Calculated properties

With r²SCAN+rVV10, we obtain for a C atom (in C2H5; bonded to 3 H and C, and to Ta of the surface) of reacted EtSH (split into C2H5 (on Ta), S (on Ta) and H (on Ta)) on bare θ-TaN(0001), ending in Ta (coverage 1.12 per nm²) (remark: the surface is metastable, as it has a lower form; other products may be lower) a shortest C-H bond distance of 1.09 angstrom, a longest C–H bond length of 1.14 angstrom, a length of the C–C bond of 1.53 angstrom, a carbon–tantalum bond distance to the surface of 2.67 angstrom and a vertical offset Δz from the highest non-H atom of the pre-adsorption surface of 2.6 angstrom.